Computed values

We ran DFT-r2SCAN on Mg2NbO2F3 in P2/m and found that its ΔHf is -3.35 eV per atom.

We ran derived from AMSET without the carriers' screening of phonons (r2SCAN's bands fitted to HSE06's, with spin-orbit coupling), and from the phonons' Boltzmann equation (r2SCAN) on Zn2AuInTe4 in I-4 and found that its peak p-type ZT at 600 K with the lattice thermal conductivity scaled from 300 K is 1.17.